Calculated properties

1. zinc oxide, nearest-neighbor Na$_\text{Zn}$–Na$_\text{Zn}$ pair, q = -1, S = 1/2, approximate Cs symmetry: DD-PBE0 on HSE06 geometries total spin-up minus spin-down population of the Na atoms 0.01 electrons, total spin-up minus spin-down population of the O atoms 0.98 electrons, total spin-up minus spin-down population of the Zn atoms 0.01 electrons